Calculated properties

Co-In compound CoIn$_{4}$ (Im-3m) by DFT-r2SCAN → ω$_{p}$ 6.55 eV, RMS Fermi velocity 9.04 ×10⁵ m/s, figure of merit ρ$_{0λ}$ 11.1 ×10⁻¹⁶ Ω m², current spin polarization 56 %
La$_{6}$SnS$_{5}$ (lanthanum tin sulfide) (C2/m) by r2SCAN+rVV10 → ω$_{p}$ 3.34 eV, RMS Fermi velocity 5.12 ×10⁵ m/s, figure of merit ρ$_{0λ}$ 23.5 ×10⁻¹⁶ Ω m², minimum plasma energy ħω_p 3.18 eV, ω$_{p}$,max 3.63 eV, product of bulk resistivity and mean free path (ρ$_{0λ}$) along the optimal axis 20.7 ×10⁻¹⁶ Ω m²
Mg6Rh (Cmcm) by DFT-r2SCAN → ω$_{p}$ 4.92 eV, RMS Fermi velocity 6.57 ×10⁵ m/s, figure of merit ρ$_{0λ}$ 14.4 ×10⁻¹⁶ Ω m², minimum plasma energy ħω_p 4.02 eV, ω$_{p}$,max 5.80 eV, product of bulk resistivity and mean free path (ρ$_{0λ}$) along the optimal axis 11.2 ×10⁻¹⁶ Ω m²
PdSbO$_{4}$ (Pnc2) by DFT-r2SCAN → ω$_{p}$ 0.80 eV, RMS Fermi velocity 1.04 ×10⁵ m/s, figure of merit ρ$_{0λ}$ 90.5 ×10⁻¹⁶ Ω m², minimum plasma energy ħω_p 0.47 eV, ω$_{p}$,max 0.95 eV, product of bulk resistivity and mean free path (ρ$_{0λ}$) along the optimal axis 69.2 ×10⁻¹⁶ Ω m²
Ca-La-Ir-Ga compound CaLaIr$_{2}$Ga (Imm2) by DFT-r2SCAN → ω$_{p}$ 3.68 eV, RMS Fermi velocity 4.35 ×10⁵ m/s, figure of merit ρ$_{0λ}$ 17.2 ×10⁻¹⁶ Ω m², minimum plasma energy ħω_p 2.47 eV, ω$_{p}$,max 5.15 eV, product of bulk resistivity and mean free path (ρ$_{0λ}$) along the optimal axis 9.37 ×10⁻¹⁶ Ω m²
La-Y-Ag-Ga compound LaYAgGa (F-43m) by DFT-r2SCAN → ω$_{p}$ 2.02 eV, RMS Fermi velocity 2.37 ×10⁵ m/s, figure of merit ρ$_{0λ}$ 34.7 ×10⁻¹⁶ Ω m²
Ca-Pd-Al compound CaPd$_{2}$Al$_{2}$ (P4/nmm) by DFT-r2SCAN → ω$_{p}$ 5.31 eV, RMS Fermi velocity 6.56 ×10⁵ m/s, figure of merit ρ$_{0λ}$ 12.2 ×10⁻¹⁶ Ω m², minimum plasma energy ħω_p 4.38 eV, ω$_{p}$,max 5.71 eV, product of bulk resistivity and mean free path (ρ$_{0λ}$) along the optimal axis 10.3 ×10⁻¹⁶ Ω m²
DyGe2Ni2 (I4/mmm, tetragonal) by DFT-r2SCAN → ω$_{p}$ 4.94 eV, RMS Fermi velocity 4.95 ×10⁵ m/s, figure of merit ρ$_{0λ}$ 11.1 ×10⁻¹⁶ Ω m², minimum plasma energy ħω_p 4.44 eV, ω$_{p}$,max 5.80 eV, product of bulk resistivity and mean free path (ρ$_{0λ}$) along the optimal axis 9.04 ×10⁻¹⁶ Ω m²